Q: What does LAK on r2SCAN geometries give for an O atom (bonded to 4 Ga; to 3 Ga without the defect; 3.63 Å from the defect) at interstitial H (charge -1; as H on metal; nearest metals Ga at 1.7 Å, Ga at 1.8 Å, Ga at 2.3 Å, Ga at 2.8 Å and In at 3.3 Å) in amorphous In-Ga oxide (In:Ga = 1:5) (remark: such values missed their lab check; a learned potential made the glass; usually not the lowest form at this charge)?
A: The quadrupole coupling C_Q of ¹⁷O is 1.98 MHz.

Task: estimate the DFT-r2SCAN result for an O atom (bonded to 2 In and 1 Ga at 1.81 to 2.12 Å) in amorphous InGaZnO4 of low density (4.75 g/cm³) (defect-free, quenched sample 8) (remark: such values missed their lab check; a learned potential made the glass).
Answer: quadrupole coupling C_Q of ¹⁷O 4.68 MHz and field-gradient asymmetry η 0.47

Task: estimate the DFT-r2SCAN result for an O atom (bonded to 2 In and 2 Ga; 3.66 Å from the defect) at an O vacancy holding one H (charge +1; as H on metal; the missing O was bonded to 1 In, 2 Ga and 1 Zn; nearest metals Ga at 1.8 Å, In at 2.0 Å, Ga at 2.5 Å, Zn at 2.6 Å and Ga at 3.7 Å) in amorphous multicomponent oxide with In, Ga and Zn cations in a mole ratio of 1:2:1 (remark: such values missed their lab check; a learned potential made the glass).
Answer: quadrupole coupling C_Q of ¹⁷O 2.27 MHz and field-gradient asymmetry η 0.86

Task: estimate the r2SCAN with semicore states result for an O atom (bonded to 2 In and 1 Ga at 1.91 to 2.10 Å) in amorphous multicomponent oxide with In, Ga and Zn cations in a mole ratio of 3:1:2 (melt-quench model no. 4, without defects) (remark: such values missed their lab check; a learned potential made the glass).
Answer: quadrupole coupling C_Q of ¹⁷O 5.08 MHz

Q: What does DFT-r2SCAN give for an O atom (bonded to 2 In and 2 Zn; 3.21 Å from the defect) (the higher in coupling of 2 such) at an O vacancy holding one H (charge -1; as H on metal; the missing O was bonded to 4 In; nearest metals In at 1.9 Å, In at 2.2 Å, In at 2.3 Å, In at 2.7 Å and Zn at 2.9 Å) in amorphous In-Zn-O with In:Zn = 1:2 (remark: such values missed their lab check; a learned potential made the glass; it may ionize in a larger cell; metals trap two of the electrons, and in HSE06 such forms are almost never as stable as charge +1)?
A: The quadrupole coupling C_Q of ¹⁷O is 3.32 MHz and the field-gradient asymmetry η is 0.31.

Task: estimate the DFT-r2SCAN result for an O atom (bonded to 2 In and 1 Ga; 2.72 Å from the defect) at interstitial H (charge -1; as H on metal; nearest metals In at 1.8 Å, In at 1.9 Å, Zn at 3.1 Å, In at 3.3 Å and Ga at 3.3 Å) in amorphous multicomponent oxide with In, Ga and Zn cations in a mole ratio of 4:1:1 (remark: such values missed their lab check; a learned potential made the glass; usually not the lowest form at this charge).
Answer: quadrupole coupling C_Q of ¹⁷O 3.69 MHz and field-gradient asymmetry η 0.33

Task: estimate the LAK on r2SCAN geometries result for an O atom (bonded to 3 In and 1 Zn; 2.81 Å from the defect) at an O vacancy (charge +2; the missing O was bonded to 4 In; nearest metals In at 2.3 Å, In at 2.4 Å, In at 2.5 Å, In at 2.6 Å and In at 3.6 Å) in amorphous multicomponent oxide with In, Ga and Zn cations in a mole ratio of 3:1:1 (remark: such values missed their lab check; a learned potential made the glass).
Answer: quadrupole coupling C_Q of ¹⁷O 4.25 MHz

Task: estimate the DFT-r2SCAN result for an O atom (bonded to 1 In, 2 Ga and 1 Zn; 3.15 Å from the defect) at interstitial H (charge -1; as H on metal; nearest metals Zn at 1.7 Å, Zn at 1.7 Å, Ga at 2.5 Å, Zn at 3.0 Å and Ga at 3.2 Å) in amorphous In-Ga-Zn oxide (In:Ga:Zn = 1:1:2) (remark: such values missed their lab check; a learned potential made the glass; usually not the lowest form at this charge).
Answer: quadrupole coupling C_Q of ¹⁷O -2.57 MHz and field-gradient asymmetry η 0.55